First-principles data

Calculations on Pt7ZrGe2 [I4/mmm] with r2SCAN+D3(BJ) yield a density of states within about 0.2 eV of the Fermi level of 0.243 states/eV per atom. With DFT (PBEsol), we obtain for NiPdCo2 [P-6m2] a volume of 11.7 Å³ per atom. Calculations on a neutral silicon antisite on the germanium site (SiGe) in GeSi11 [R3] (48-atom supercell, Si-rich conditions) with DFT (r2SCAN) yield a formation energy of 0.15 eV. With r2SCAN+D3(BJ), we obtain for a sheet of LuScS2Br2 [Pmm2] (1 layer) a mean distance to the nearest neighbour of 2.633 Å, a height between the outermost atoms of 5.962 Å, a lattice constant a of 3.834 Å and a lattice constant b of 5.162 Å. With DFT (LDA), we obtain for Sn2Ge2Se3Te [Pm] a computed widest gap near the Fermi level of 0.558 eV and a computed gap between filled and empty levels of 0.558 eV. With hybrid DFT (HSE06), we obtain for a BiCo2O6(11-20) slab [P-31m] (thickness t = 4.9 Å) (remark: doubtful) a computed band gap of 1.04 eV. Calculations on an α-chromium(311) slab (thickness t = 5.5 Å) with hybrid DFT (HSE06) yield a density of states within about 0.2 eV of the Fermi level of 0.597 states/eV per atom. Calculations on a neutral Pt vacancy (next to 4 Ag and 8 Pt) in ZrPt6Ag [P4/mmm] (32-atom cell) with DFT (PBEsol) yield a density of states within about 0.4 eV of the Fermi level of 0.777 states/eV per atom. Calculations on the (001) surface of Mg3MoN4 [C2/m] (12.1 Å film) with hybrid DFT (HSE06) yield an ionization potential of 4.82 eV. With DFT (r2SCAN), we obtain for a BiYBa(001) slab [I4/mmm] (thickness t = 9.1 Å) a work function of 1.98 eV. Calculations on Ag6Cu [R-3m] with PET-MAD-S 1.6 (machine-learned potential) yield a volume of 16.6 Å³ per atom. Calculations on Rb2TeSeS4 [P1] with DFT (r2SCAN) yield a transverse speed of sound in a polycrystal of 1.435 km/s and an elastic Debye temperature of 151.1 K.